Simulation summary

crystal & symmetry & system & functional & result & measured \\
\hline
BiI₆Sb & R3 & two-dimensional crystal, 1 layer & PBE+D3 & electron affinity (EA) 3.89 eV & - \\
PdSSe(100) & Pca2₁ & 11.4 Å film & DFT-r2SCAN & workfunction 5.20 eV & - \\
PtPdTe2Se2 & Pm & P substituting for Te (next to 2 Pd and 1 Pt), 1 in 8 & DFT-PBE & density of states N(E) averaged over approximately EF ± 0.4 eV 0.361 states/eV per atom & - \\
hexagonal close-packed Ni & - & - & WC & net magnetic moment μ 0.62 Bohr magnetons per atom & Ni (Fm-3m): saturation moment per atom 0.6 μB (bulk) \\
corundum-type In2O3 & R-3c & (0001) surface, 9.7 Å film & DFT-HSE06 & ionization energy 7.54 eV & In2O3 (Ia-3): ionisation energy 8.15 eV \\
RuNiGe4 & R-3m & - & DFT-PBE & density of states N(E) averaged over approximately EF ± 0.2 eV 0.480 states/eV per atom & - \\
MgTiO3 & C2/m & neutral O vacancy (5-fold site), 30-atom cell & TPSS & calculated largest energy gap near the Fermi level 2.197 eV; calculated energy gap between occupied and unoccupied states 0.619 eV & undoped MgTiO3 (geikielite, R-3): band gap 3.7 eV \\
MoW₇ & C2/m & neutral interstitial H atom (Hᵢ), 32-atom cell & DFT-PBEsol & density of states N(E) averaged over approximately EF ± 0.4 eV 0.502 states/eV per atom & - \\